Simulation summary

With r2SCAN, we obtain for Ru at the N position in trigonal vanadium nitride (V2N) (P-31m) (lowest-energy inequivalent site, rich limits bounded by the elemental phases or spontaneous vacancy formation, competing compounds not considered) (remark: not checked against measurements) a solution energy of Ru under V-rich conditions, relative to bulk Ru of 3.34 eV and a solution energy of Ru under N-rich conditions, relative to bulk Ru of 6.63 eV.

Calculations on an O atom (bonded to 1 In, 1 Ga and 1 Zn at 1.82 to 2.15 Å) in low-density amorphous InGaZnO4 (4.75 g/cm³) (melt-quench model no. 6, without defects) with r²SCAN with semicore states (remark: such values missed their lab check; a learned potential made the glass) yield a ¹⁷O C_Q of 3.88 MHz.